Simulation summary

Within PBEsol on HSE06 geometries, N on O's site next to interstitial H in monoclinic HfO2 (P21/c) (charge -1, spin 1/2, on the O site with 3 Hf at a mean 2.08 Å, about C1 symmetry, nucleus: Hf with 7 O at 2.05 to 2.26 Å, 5.71 Å from the atom with the most spin) (remark: hardly checked against measurements for such a metal; this charge is never the stable one; the orbital term is left out, and may be large; the isotropic part lacks core polarization) is found to have an A_iso(¹⁷⁷Hf) of 17.1 MHz and a ¹⁷⁷Hf anisotropic hyperfine parameter b (A∥ = a + 2b) of -0.52 MHz.